First-principles data

* InN2Sc (110) in No. 123, film 6.8 angstroms in thickness: DFT (PBEsol) work function 3.90 eV
* AlB3N4 in No. 215: DFT (PBE) formation energy -0.96 eV/atom
* FeMnSe2 in No. 164: DFT (PBE) (remark: without LO-TO splitting) highest zone-center phonon 220 cm-1
* GeSi in No. 8: DFT (PBEsol) lattice constant a 13.03 Å, lattice constant b 3.931 Å, lattice constant c 9.623 Å
* orthorhombic Ag3Sn (001), film 10.5 angstroms in thickness: PBEsol+SOC density of states within about 0.2 eV of the Fermi level 0.306 states/eV per atom
* Fe, thin film exposing the (001) face, ca. 14 Å thick, outermost iron exchanged for cobalt: DFT (PBEsol) (remark: doubtful) work function 4.73 eV
* Hf2CH in No. 166: DFT (PBEsol) density of states within about 0.2 eV of the Fermi level 0.484 states/eV per atom, mean Fermi velocity 4.396 10⁵ m/s
* LiSbSe2 (010) in No. 8, film 8.4 angstroms in thickness: DFT (PBE) (remark: doubtful: it includes the strain energy of another functional's geometry) surface energy 0.17 J/m2
* As2Ni (001) in No. 15, film 5.2 angstroms in thickness: DFT (PBEsol) work function 4.93 eV
* Mn2NF in R-3m, O substituting for F, 1 in 7: DFT (PBE) (remark: not the ground state) lattice constant a 3.075 Å, lattice constant c 15.80 Å, mean distance from the doped site to its 6 nearest neighbours 2.270 Å, change in volume per atom 1.246 %
* B2 AlRu in No. 221: DFT (PBEsol) density of states within about 0.4 eV of the Fermi level 0.734 states/eV per atom, Drude plasma energy (mean over directions) 7.861 eV, resistivity times mean free path, ρλ (mean over directions) 5.532 10⁻¹⁶ Ω m²
* MoW6 (11-20) in No. 148, film 17.9 angstroms in thickness: MS2 density of states within about 0.2 eV of the Fermi level 0.604 states/eV per atom
* SnSi2Ge3 in Imm2: PET-OMat-S (machine-learned potential) (remark: without LO-TO splitting) highest zone-center phonon 384 cm-1
* Al2PSb in No. 160: HSE06 hybrid DFT calculated band gap 1.18 eV
* Hg2SeTe2Zn (100) in No. 44, film 6.6 angstroms in thickness: PBE+D3(BJ) (remark: doubtful: it includes the strain energy of another functional's geometry) surface energy 0.34 J/m2
* Cs2Li2BrCl3 in P-4m2: PET-OMat-S (machine-learned potential) formation energy -1.98 eV/atom